Computed values

MgCd<sub>3</sub>O<sub>4</sub> (space group No. 215), +0.75% strain applied along the [110] axis by r²SCAN => strain energy 0.164 meV/atom, uniaxial stress (tension positive) 0.464 GPa
Ga<sub>2</sub>AlN<sub>3</sub> (space group No. 119), -0.75% (110) biaxial strain by GGA-PBEsol => strain energy 1.190 meV/atom, ⟨σ<sub>∥</sub>⟩ (tension positive) -2.010 GPa
Sc2InN3 (space group I4/mmm), +1.5% biaxial strain in the (001) plane by GGA-PBEsol => strain energy 5.807 meV/atom, ⟨σ<sub>∥</sub>⟩ (tension positive) 5.336 GPa
cinnabar-type HgSe (space group P3221), +1.5% biaxial strain in the (11-20) plane by rVV10 => strain energy 1.948 meV/atom, ⟨σ<sub>∥</sub>⟩ (tension positive) 0.734 GPa
FeNiP (space group No. 189), applied [11-20]–[0001] shear of +5.4% by HSE (remark: doubtful) => strain energy 6.440 meV/atom, tangential stress 3.244 GPa
B<sub>7</sub>P<sub>2</sub>As<sub>3</sub>Sb<sub>2</sub> (space group No. 160), +2.4% (11-20) biaxial strain by PET-MAD-S 1.6 (machine-learned potential) => strain energy 16.21 meV/atom, ⟨σ<sub>∥</sub>⟩ (tension positive) 7.291 GPa
zinc silicate (Zn<sub>2</sub>SiO<sub>4</sub>) (space group No. 121), -0.5% strain applied along the [001] axis by mBEEF => strain energy 0.080 meV/atom, uniaxial stress (tension positive) -0.150 GPa
CZTS (Cu<sub>2</sub>ZnSnS<sub>4</sub>) (space group No. 82), -1.2% (001) biaxial strain by PET-OMat-S (machine-learned potential) => strain energy 1.430 meV/atom, ⟨σ<sub>∥</sub>⟩ (tension positive) -0.944 GPa
InAl3N4 (space group P3m1), +2.4% biaxial strain in the (0001) plane by WC => strain energy 14.78 meV/atom, ⟨σ<sub>∥</sub>⟩ (tension positive) 8.017 GPa
ScO2 (space group C2/m), +3% uniaxial strain along [100], other dimensions held by GGA-PBEsol => strain energy 9.946 meV/atom, uniaxial stress (tension positive) 9.979 GPa
CdMgZnSSe<sub>2</sub> (space group No. 9), +0.75% strain applied along the [010] axis by MACE-MPA-0 (machine-learned potential) => strain energy 0.223 meV/atom, uniaxial stress (tension positive) 0.370 GPa
Ga<sub>2</sub>Al<sub>3</sub>P<sub>4</sub>As (space group No. 44), +1.2% (010) biaxial strain by LDA => strain energy 3.187 meV/atom, ⟨σ<sub>∥</sub>⟩ (tension positive) 2.120 GPa
TaP (space group I41md), -2.4% uniaxial strain along [110], other dimensions held by r²SCAN => strain energy 14.29 meV/atom, uniaxial stress (tension positive) -12.47 GPa
InAlSb<sub>2</sub> (space group No. 160), -1.5% (0001) biaxial strain by r²SCAN => strain energy 4.948 meV/atom, ⟨σ<sub>∥</sub>⟩ (tension positive) -1.688 GPa
CsAcTeSe (space group No. 160), -0.5% strain applied along the [11-20] axis by GGA-PBEsol => strain energy 0.118 meV/atom, uniaxial stress (tension positive) -0.185 GPa
SnGe<sub>3</sub>SeTe<sub>3</sub> (space group No. 6), -1% (001) biaxial strain by r2SCAN+rVV10 => strain energy 1.401 meV/atom, ⟨σ<sub>∥</sub>⟩ (tension positive) -0.805 GPa